[r2SCAN+rVV10] C2H8B2F6LiNO in Cmcm: gap slope with pressure = 152 meV/GPa, calculated gap slope with log volume = -2.82 eV, calculated least direct gap slope with log volume = -2.82 eV, hydrostatic bulk modulus = 18.5 GPa
[r2SCAN+U] Sr2VO(AsO4)2 in Cc: gap slope with pressure = -46.2 meV/GPa, calculated gap slope with log volume = 4.25 eV, calculated least direct gap slope with log volume = 4.23 eV, log moment slope with log volume = 0.27, hydrostatic bulk modulus = 91.9 GPa